DFT results

When a neutral P monovacancy (site 2 of 4) in GaInPAs [R3m] (48-atom cell, chemical potentials of the pure elements) is calculated with vdW-DF-C09 (remark: doubtful: it includes the strain energy of another functional's geometry), the ΔEf is 1.95 eV.
We ran HSE06 on BiSrK [P4/nmm] and found that its calculated energy gap is 1.17 eV.
When the (110) facet of RhCrTi₂ [P4/mmm] (6.4 Å thick layer) is calculated with PBEsol, the net spin moment is 0.45 μ_B/atom.
We ran r2SCAN+rVV10 on Zr₂HfCN₂ [I4/mmm] (remark: doubtful: it includes the strain energy of another functional's geometry) and found that its E_form is -1.81 eV per atom.